{"compound": "ZrMo2O8", "space_group": "Pmn21", "method": "the Bethe-Salpeter equation for an X-ray absorption spectrum (on r²SCAN's bands)", "remark": "at one of O's 6 sites", "σ_abs at the first O K-edge XAS peak (BSE) [Mb]": 2.11}
{"compound": "Ga1 O3 Si1", "space_group": "P-31m", "method": "the Bethe-Salpeter equation for an X-ray absorption spectrum (on r²SCAN's bands)", "σ_abs at the first O K-edge XAS peak (BSE) [Mb]": 0.98}
{"compound": "3R-LaCuO2", "method": "the Bethe-Salpeter equation for an X-ray absorption spectrum (on r²SCAN's bands)", "σ_abs at the first O K-edge XAS peak (BSE) [Mb]": 2.21}
{"compound": "Bi1 O3 Sr1", "space_group": "P2_1/c", "system": "element: O, site: O3", "method": "the Bethe-Salpeter equation for an X-ray absorption spectrum (on r²SCAN's bands)", "remark": "at one of O's 3 sites", "σ_abs at the first O K-edge XAS peak (BSE) [Mb]": 1.39}
{"compound": "Nb1 O5 V1", "space_group": "Pnma", "method": "the Bethe-Salpeter equation for an X-ray absorption spectrum (on r²SCAN's bands)", "remark": "at one of O's 4 sites", "σ_abs at the first O K-edge XAS peak (BSE) [Mb]": 1.68}
{"compound": "Zr3GeO8", "space_group": "I-42m", "method": "the Bethe-Salpeter equation for an X-ray absorption spectrum (on r²SCAN's bands)", "remark": "at one of O's 2 sites", "σ_abs at the first O K-edge XAS peak (BSE) [Mb]": 1.45}
{"compound": "Ge3 Mg2 O8", "space_group": "C2/m", "method": "the Bethe-Salpeter equation for an X-ray absorption spectrum (on r²SCAN's bands)", "remark": "at one of O's 3 sites", "σ_abs at the first O K-edge XAS peak (BSE) [Mb]": 2.29}
{"compound": "Mg2 O3 Zn1", "space_group": "P-3m1", "method": "the Bethe-Salpeter equation for an X-ray absorption spectrum (on r²SCAN's bands)", "remark": "at one of O's 2 sites", "σ_abs at the first O K-edge XAS peak (BSE) [Mb]": 1.69}
{"compound": "Ba5 O1 S4", "space_group": "I4", "method": "the Bethe-Salpeter equation for an X-ray absorption spectrum (on r²SCAN's bands)", "σ_abs at the first O K-edge XAS peak (BSE) [Mb]": 1.92}
{"compound": "Aurivillius-phase SrBi2Ta2O9", "space_group": "Cmc2_1", "system": "element: O, site: O3", "method": "the Bethe-Salpeter equation for an X-ray absorption spectrum (on r²SCAN's bands)", "remark": "at one of O's 5 sites", "σ_abs at the first O K-edge XAS peak (BSE) [Mb]": 2.08}
{"compound": "Ho4 O12 Zr3", "space_group": "P-1", "method": "the Bethe-Salpeter equation for an X-ray absorption spectrum (on r²SCAN's bands)", "remark": "at one of O's 6 sites", "σ_abs at the first O K-edge XAS peak (BSE) [Mb]": 1.96}
{"compound": "Bi2 Ce1 O4 Se1", "space_group": "P4/mmm", "method": "the Bethe-Salpeter equation for an X-ray absorption spectrum (on r²SCAN's bands)", "σ_abs at the first O K-edge XAS peak (BSE) [Mb]": 1.09}
{"compound": "La1 O9 V3", "space_group": "P2_1/m", "system": "element: O, site: O5", "method": "the Bethe-Salpeter equation for an X-ray absorption spectrum (on r²SCAN's bands)", "remark": "at one of O's 6 sites", "σ_abs at the first O K-edge XAS peak (BSE) [Mb]": 2.15}
{"compound": "B2 Nb1 O6 Rb1", "space_group": "Pmn2_1", "method": "the Bethe-Salpeter equation for an X-ray absorption spectrum (on r²SCAN's bands)", "σ_abs at the first O K-edge XAS peak (BSE) [Mb]": 0.93}
{"compound": "Ba3 O9 Te2", "space_group": "P6_3/mmc", "system": "element: O, site: O1", "method": "the Bethe-Salpeter equation for an X-ray absorption spectrum (on r²SCAN's bands)", "remark": "at one of O's 2 sites", "σ_abs at the first O K-edge XAS peak (BSE) [Mb]": 3.19}
{"compound": "BiCuW2O8", "space_group": "P-1", "system": "element: O, site: O2", "method": "the Bethe-Salpeter equation for an X-ray absorption spectrum (on r²SCAN's bands)", "σ_abs at the first O K-edge XAS peak (BSE) [Mb]": 1.69}
{"compound": "coesite (SiO2)", "method": "the Bethe-Salpeter equation for an X-ray absorption spectrum (on r²SCAN's bands)", "remark": "at one of O's 5 sites", "σ_abs at the first O K-edge XAS peak (BSE) [Mb]": 2.53}
{"compound": "Hf3 O8 Sn1", "space_group": "P2", "method": "the Bethe-Salpeter equation for an X-ray absorption spectrum (on r²SCAN's bands)", "remark": "at one of O's 4 sites", "σ_abs at the first O K-edge XAS peak (BSE) [Mb]": 1.90}
{"compound": "Mg2 O12 Zr5", "space_group": "P-1", "method": "the Bethe-Salpeter equation for an X-ray absorption spectrum (on r²SCAN's bands)", "remark": "at one of O's 12 sites", "σ_abs at the first O K-edge XAS peak (BSE) [Mb]": 1.65}
{"compound": "Hf1 O5 Si1 Sr1", "space_group": "C2/c", "method": "the Bethe-Salpeter equation for an X-ray absorption spectrum (on r²SCAN's bands)", "remark": "at one of O's 3 sites", "σ_abs at the first O K-edge XAS peak (BSE) [Mb]": 1.89}